Calculated properties

G0W0@ωB97X-D3(BJ)//ωB97X-D3(BJ) run on gaseous ReBr, name: rhenium monobromide (remark: not checked against measurements; a ground state's spin is unsure) finished: binding energy of occupied level 1, counted from the highest, with levels of like energy grouped = 7.9 eV, binding energy of occupied level 2, counted from the highest, with levels of like energy grouped = 9.7 eV, binding energy of occupied level 3, counted from the highest, with levels of like energy grouped = 10.4 eV, binding energy of occupied level 4, counted from the highest, with levels of like energy grouped = 10.9 eV, binding energy of occupied level 5, counted from the highest, with levels of like energy grouped = 11.5 eV, binding energy of occupied level 6, counted from the highest, with levels of like energy grouped = 11.6 eV
G0W0@ωB97X-D3(BJ)//ωB97X-D3(BJ) run on gaseous ZrCl(NMe2), name: chloro(dimethylamido)zirconium (remark: not checked against measurements; a ground state's spin is unsure) finished: binding energy of occupied level 1, counted from the highest, with levels of like energy grouped = 6.5 eV, binding energy of occupied level 2, counted from the highest, with levels of like energy grouped = 6.7 eV, binding energy of occupied level 3, counted from the highest, with levels of like energy grouped = 9.0 eV, binding energy of occupied level 4, counted from the highest, with levels of like energy grouped = 11.0 eV, binding energy of occupied level 5, counted from the highest, with levels of like energy grouped = 11.2 eV, binding energy of occupied level 6, counted from the highest, with levels of like energy grouped = 11.6 eV
G0W0@ωB97X-D3(BJ)//ωB97X-D3(BJ) run on gaseous SnF2(NH2)2, name: diamidodifluorotin finished: binding energy of occupied level 1, counted from the highest, with levels of like energy grouped = 11.1 eV
G0W0@ωB97X-D3(BJ)//ωB97X-D3(BJ) run on gaseous CH2FCF2, name: 1,1,2-trifluoroethyl radical (remark: not checked against measurements) finished: binding energy of occupied level 1, counted from the highest, with levels of like energy grouped = 10.0 eV, binding energy of occupied level 2, counted from the highest, with levels of like energy grouped = 14.0 eV, binding energy of occupied level 3, counted from the highest, with levels of like energy grouped = 14.2 eV, binding energy of occupied level 4, counted from the highest, with levels of like energy grouped = 16.0 eV, binding energy of occupied level 5, counted from the highest, with levels of like energy grouped = 16.4 eV, binding energy of occupied level 6, counted from the highest, with levels of like energy grouped = 16.7 eV